- caesium hexafluorozirconate (#164), point defect Sc$_\text{Zr}$: r2SCAN with HSE06 band edges (remark: further charges may be stable) unpaired electrons (charge 0) 1, unpaired electrons (charge -1) 0.00